Computed values

PBEsol run on 3-atom antimony nucleus on clean θ-TaN(0001) (Ta-terminated), energetically best arrangement flat on the substrate finished: shortest intracluster Sb–Sb distance = 3.36 Å, shortest distance to a surface Ta atom = 2.79 Å, Bader charge transfer from the cluster to the support (positive when the cluster loses electrons) = -1.25 e, μ_spin(cluster), Hirshfeld = 0.0 μ_B, metal–support adhesion energy of the whole cluster, with the free cluster held in its adsorbed shape (positive if bound) = 12.87 eV
r2SCAN+rVV10 run on Sb_n (n = 5) on O-precovered Ru(0001) (¼ ML O in hcp hollows, 2×2 periodicity), most stable structure that is 3D or stands on the surface (remark: the slab's magnetism may be an artefact) finished: shortest intracluster Sb–Sb distance = 2.72 Å, shortest distance to a surface Ru atom = 2.61 Å, Bader charge transfer from the cluster to the support (positive when the cluster loses electrons) = 0.89 e, μ_spin(cluster), Hirshfeld = 0.0 μ_B, metal–support adhesion energy of the whole cluster, with the free cluster held in its adsorbed shape (positive if bound) = 11.06 eV